Calculated properties

RuAl (ruthenium monoaluminide) [Pm$\bar{3}$m], constant hydrostatic P = 4 GPa, tension ∥ [100], other σ$_{ij}$ relaxed, σ and ε referenced to the state under P alone by r²SCAN → volume change at 15% tensile strain 5.9 %, volume change at 16.4% tensile strain 6.3 %, volume change at 17.5% tensile strain 6.4 %, volume change at 18.1% tensile strain 6.5 %, volume change at 18.8% tensile strain 6.4 %, volume change at 20% tensile strain 6.4 %
2H-molybdenum(IV) sulfide, sulfur divacancy (V$_{\mathrm{S}}$–V$_{\mathrm{S}}$), 2H polytype, at the measured lattice, charge 0, atom: Mo with 4 S at 2.39 Å and 2 Mo at 2.85 Å, 2.3 Å from the defect by PBEsol ΔSCF on r2SCAN geometries (remark: such values missed their lab check, which had only other elements; less sure, as charge may have moved towards the hole) → Mo 3d core-electron binding energy shift (ΔCEBE) relative to the pristine lattice -0.16 eV
gas-phase reaction SiH3(CH2Ph) → SiH3 + CH2Ph by ωB97M-V//PBE0-D3(BJ) → ΔH$_{diss}$(298 K) of the bond 319.5 kJ mol⁻¹, ΔG (298 K, 1 bar) 271 kJ mol⁻¹, ΔG (500 K, 1 bar) 237 kJ mol⁻¹, ΔG (700 K, 1 bar) 202 kJ mol⁻¹
tetragonal (P42/nmc) ZrO2 with Ge on 6.25% of the cation sites and uncompensated vacancies on 1.56% of the O sites, stress-free, one quasi-random Zr30Ge2O63 cell by HSE06 (remark: the same calculation in r2SCAN+rVV10 missed its lab check) → mean static relative permittivity at constant strain 40.1, smallest principal component of the clamped static dielectric tensor 20.0, intermediate principal clamped static permittivity ε^S 44.8, largest eigenvalue of the static dielectric tensor at fixed strain 55.4
gas-phase dissociative ionization e⁻ + Ru(EtCp) → Ru + EtCp⁺ + 2 e⁻ by B2GP-PLYP-D3(BJ)//ωB97X-D3(BJ) (remark: not checked against measurements; an atom's spin-orbit lowering may be too small; a ground state's spin is unsure) → thermochemical threshold at 0 K 11.25 eV
RuO$_{4}$(ads) on freestanding ML-WSe$_{2}$, molecular adsorption, coverage 0.66 nm⁻² by RPBE-D3//r2SCAN+rVV10 (remark: not checked against measurements; the gap nearly closes, so it's sensitive to the cell and method) → adsorption energy (negative if bound) -0.56 eV
amorphous oxide of In and Zn in the atomic ratio 1:1, In atom (with a share of the trapped electrons; neighbours O at 2.13, 2.15 and 2.25 Å; nearest metal Zn at 2.82 Å; 5.15 Å from the defect) at an O vacancy holding one H (charge -1; as H on metal; the missing O was bonded to 2 In and 1 Zn; nearest metals In at 1.9 Å, Zn at 2.1 Å, In at 2.2 Å, In at 3.2 Å and Zn at 3.6 Å) by LAK on r2SCAN geometries (remark: such values missed their lab check, which had only other elements; a learned potential made the glass; the structure isn't a minimum in HSE06; it may ionize in a larger cell; metals trap two of the electrons, and in HSE06 such forms are almost never as stable as charge +1) → quadrupole coupling constant C_Q of ¹¹⁵In 344 MHz, EFG asymmetry parameter η 0.88
the reaction MoO2* → MoO* + O* on Si-terminated tetragonal MoSi2(112) precovered with 12.1 O per nm², 1.24 nm² cell by r2SCAN+rVV10//rev-vdW-DF2 (remark: this method puts whole depositions too far uphill; the surface itself rearranges; the layer rearranges into a higher form than its reference, and a lower one may exist; an adsorbed atom has sunk below the surface; the layer has a lower arrangement that the search missed; may include a further rebuilding of the surface; the products may have a lower form, or attract) → reaction energy E$_{rxn}$, non-interacting separate adsorbates -0.04 eV
gas-phase reaction B(SiMe3)Cl2 → BCl2 + SiMe3 by a collision-limit estimate on ωB97M(2)//PBE0-D3(BJ) (remark: not checked against measurements) → log10 of an upper bound on the high-pressure rate constant in s⁻¹ at 200 °C -23.2, log10 of an upper bound on the high-pressure rate constant in s⁻¹ at 300 °C -16.0, log10 of an upper bound on the high-pressure rate constant in s⁻¹ at 400 °C -10.9
GaP (gallium monophosphide) [F$\bar{4}$3m], arsenic replacing phosphorus at the gallium core of the Lomer edge dislocation, Burgers vector 1/2⟨110⟩, line along ⟨110⟩, glide plane (001), core structure: 5/7 ring, one defect per 15.4 Å of line by HSE06 on r2SCAN geometries (remark: the same calculation in r2SCAN missed its lab check in Si; the crystal between the cell's cores is strongly sheared) → segregation energy to the dislocation with E$_{F}$ at VBM + 0.5 eV, sign chosen so that positive means attraction 0.40 eV, segregation energy to the dislocation with E$_{F}$ at VBM + 1.59 eV, sign chosen so that positive means attraction 0.40 eV
the third transition state in the aqueous cleavage of the Hf-O bond of Hf(OH)3-OTi(OH)3 (a cluster model of doped or mixed HfO2) by HF2⁻, 3 further explicit waters, etchant at 1 mol/L, a path on which the metal first binds the new group; at this point: 3 H transfers by B3LYP-D4/C-PCM → interatomic distance r(Hf-O) for the bond to the departing group 2.092 Å, magnitude of the imaginary vibrational frequency 693 cm^-1
the fcc Cu(111) / Pnma Ru2Si(010) junction, listed from the bottom up, matched at 20:3 surface cells, strained by up to 1.8%, each crystal's close-packed rows turned from the last one's by 2° by PBEsol (remark: the same calculation in r2SCAN missed its lab check; an idealized interface) → W$_{ad}$ of the Cu/Ru$_{2}$Si interface with Cu below 3.10 J m-2
Cu (copper) [Fm$\bar{3}$m], randomly distributed substitutional Cl on Cu sites, concentration of 2.9 per 100 host sites, no thermal vibrations, isotropic average by r2SCAN + Kubo-Greenwood on PBEsol geometries (remark: not checked against measurements) → residual resistivity ρ$_{0}$ 20.6 uOhm cm, specific residual resistivity of the defects ρ$_{0}$/c 7.1 μΩ cm per % of sites
amorphous Si3N4 with 4.3 NH2 and 4.3 NH per nm², reaction N-H* + RuCp2 → N-Ru(C5H5)* + CpH (RuCp2 = bis(cyclopentadienyl)ruthenium) at a full inhibitor layer of acetylacetone (enol) (bound by Hacac + NH2* → C5H7O2* + NH3; 3.4 per nm²), less one molecule per cell,, 1.16 nm² cell, gas at 10 Pa by transition-state theory on rev-vdW-DF2//r2SCAN+rVV10 (remark: not checked against measurements; its edge-sharing tetrahedra may be unusually reactive; one patch of a glass that a learned potential made; the slab has a lower form; with estimated vibrations) → log10 of the net turnover frequency in s⁻¹ at 150 °C, neglecting competing reactions -35.2, log10 of the net turnover frequency in s⁻¹ at 250 °C, neglecting competing reactions -28.6, log10 of the net turnover frequency in s⁻¹ at 350 °C, neglecting competing reactions -24.1
InGaZnO$_{4}$ (amorphous, quench rate = 3 K/ps), Ga atom (bonded to 4 O at 1.82 to 1.87 Å), defect-free quenched configuration #7 by r2SCAN with semicore states (remark: such values missed their lab check; a learned potential made the glass) → C_Q (e²qQ/h) of ⁷¹Ga 14.6 MHz
aqueous Si-Ge scission with HF as the etching species (SiH(GeH$_{3}$)(SiH$_{3}$)-GeH$_{3}$ cluster for SiGe), associative alternative to the lowest reaction path identified, at 1 M etchant with 3 more explicit waters by ωB97M-V/C-PCM//B3LYP-D4 (remark: this method missed its lab check; ωB97M-V's barriers for Ge and SiGe are far above those from measured etch rates) → Gibbs free energy of activation ΔG‡ at 25 °C for the greatest climb from the reactants or any previously reached minimum 119.8 kJ mol⁻¹
chlorine interstitial (Cl_i) in a-In-Ga-Zn-O with In:Ga:Zn = 1:3:6, electron chemical potential at the CBM, ½Cl$_{2}$ as the reservoir by r²SCAN (remark: a learned potential made the glass; not checked against measurements) → standard deviation of the defect formation energy across sites (q = -1) 0.25 eV
gaseous Ta(NtBu)Cl, name: (tert-butylimido)chlorotantalum by ωB97M-V//ωB97X-D3(BJ) (remark: spin-contaminated) → energy of the optimised cation relative to the vertically ionised molecule -0.22 eV, anion energy change on optimisation from the neutral molecule's geometry -0.38 eV
gas-phase dissociation SiMe(OMe)2⁺ → Si(OMe)2 + CH3⁺ by ωB97M-V//ωB97X-D3(BJ) (remark: not checked against measurements) → E$_{diss}$ at 0 K 5.49 eV
hydroxylated α-Al$_{2}$O$_{3}$(0001) surface with 15.3 bridging OH groups per nm², surface O atom (bonded to 2 Al, and to Al of the adsorbate; accepting an H bond from O; level with the adsorbate-free surface's top heavy atom; one of 2 alike) beside the adsorbed product of the step O-H* + O-AlMe(OiPr)* → (O)2Al(OiPr)* + CH4 (earlier: AlMe2(OiPr) monomer binds at O-H and loses Me as CH4), at a coverage of 0.73/nm² by PBEsol ΔSCF on r2SCAN+rVV10 geometries (remark: its lab check passed, but had no case like this; the product may have lower forms) → O 1s binding energy (referenced to the vacuum level of the adsorbate-free surface, calibrated to one measured line) 534.09 eV, XPS chemical shift of O 1s from the substrate component -0.25 eV
single Ni adatom on clean NiSi(010) (Pnma setting with b as the shortest axis), reactive adsorption included by RPBE (remark: the same calculation in r2SCAN+rVV10 missed its lab check; may include a change of the surface itself; it reacts with the surface, and a lower structure may well be missing; the thin slab distorts; the surface is metastable, as it has a lower form) → energy released on adsorbing a free atom from vacuum (positive if exothermic) 4.71 eV
gas-phase reaction Mg(dmamp)2 → Mg(dmamp) + dmamp, dmamp: 1-dimethylamino-2-methyl-2-propoxo by CCSD(T)//PBE0-D3(BJ) (remark: not checked against measurements; the program warned about an electronic state) → ΔH$_{diss}$(298 K) of the bond 509.1 kJ mol⁻¹
Si0.5Ge0.5(100)-(2×1), with one H on each dimer atom, etch step (*Si)2SiF2 + HF(g) → (*Si)SiF3 + *SiH (HF breaking the Si-Si back bond; once the site has reacted with 1 HF), at the Si that starts bonded to F at 1.60, F at 1.61, Si at 2.34 and Si at 2.35 Å, whose 2.35 Å bond breaks, 1.22 nm² cell by rev-vdW-DF2//r2SCAN+rVV10 (remark: r2SCAN+rVV10 missed its lab check on barriers; a lower path may exist; one random arrangement of the alloy) → activation barrier relative to the adsorbed reactants 1.52 eV, TS energy relative to isolated reactants 1.25 eV, backward activation energy E$_{a}$,b 2.35 eV
Al(CH$_{3}$)$_{2}$(a) + MoF$_{6}$(a) → Al(CH$_{3}$)$_{2}$F(a) + MoF$_{5}$(a) on a Mo(110) surface by harmonic transition-state theory on rev-vdW-DF2 (remark: this method missed its lab check on barriers; a pose with a barely broken bond is lower; only an estimate, as no saddle converged) → log10(k$_{rev}$/s⁻¹) at 300 °C, per site at unit coverages -5.3
gaseous Si2Cl6, name: hexachlorodisilane (HCDS) by r2SCAN-D4//ωB97X-D3(BJ) (remark: not checked against measurements) → adiabatic electron affinity 1.38 eV, vertical photodetachment energy of the anion 2.78 eV
bare C54-TiSi2(001), F atom (bonded to W; F-W 1.95 Å; one of 2 alike) of intact adsorbed WF6, coverage 0.64 per nm² by RPBE ΔSCF on r2SCAN+rVV10 geometries (remark: not checked against measurements; the thin slab distorts; the surface is metastable, as it has a lower form; at best metastable, as a reacted form is lower) → F 1s core-electron binding energy shift (ΔCEBE) relative to F bound to W in an isolated WF$_{6}$ molecule once the adsorbate-free substrate's work function is added -6.02 eV
polar orthorhombic (Pca21) HfO2 with Ba on 3.12% of the cation sites and compensating vacancies on 1.56% of the O sites, (111) film at 0% biaxial strain, one quasi-random Hf31BaO63 cell, lowest unconstrained path found for polarization reversal in 32 formula units by LDA (remark: not checked against measurements) → energy barrier for polarization reversal 50.6 meV per formula unit
gaseous Ru(CO)4(PMe3), name: tetracarbonyl(trimethylphosphine)ruthenium by binary-encounter-Bethe (BEB) theory on Hartree-Fock orbitals with an ωB97M-V threshold (remark: not checked against measurements; Hartree-Fock's electronic state may differ from DFT's) → total cross section for ionization by electron impact at 8 eV 0.150 Å², total cross section for ionization by electron impact at 10 eV 0.914 Å², total cross section for ionization by electron impact at 12 eV 1.77 Å², total cross section for ionization by electron impact at 15 eV 3.49 Å², total cross section for ionization by electron impact at 20 eV 7.96 Å², total cross section for ionization by electron impact at 30 eV 16.5 Å²
GaAs [F-43m], ordered alloy with Ge on 1 of 8 Ga sites, neutral Ga7GeAs8 cell of symmetry F-43m, in tension along [111], other stresses relaxed by RPBE → σ$_{true}$ (tension, ε = 15%) 8.63 GPa, σ$_{true}$ (tension, ε = 17.5%) 8.41 GPa
chlorinated rutile TiO2(110), with 2.6 terminal Cl and 2.6 bridging Cl per nm², surface Cl atom (bonded to Ti; level with the surface's top heavy atom; one of 3 alike) by r2SCAN on r2SCAN+rVV10 geometries → Cl Bader charge (ground state) -0.49 e, Bader charge on Cl in the core-hole state, including the charge of the hole 0.11 e, CLS_max − CLS_min for Cl 2p3/2 over like atoms (initial state) 0.17 eV
amorphous In-Ga-Zn-O (In:Ga:Zn = 5:1:3), O atom (bonded to 3 In and 1 Zn at 2.12 to 2.23 Å), defect-free quenched configuration #2 by r²SCAN (remark: such values missed their lab check; a learned potential made the glass) → ¹⁷O quadrupole coupling C_Q (eQV_zz/h) 2.89 MHz, EFG asymmetry parameter η 0.85
electron-attachment-induced cleavage of vapor-phase SiCl$_{3}$(NH$_{3}$) into neutral SiCl$_{2}$(NH$_{3}$) and the atomic chlorine anion by r2SCAN-D4//ωB97X-D3(BJ) (remark: not checked against measurements) → thermochemical threshold at 0 K -0.99 eV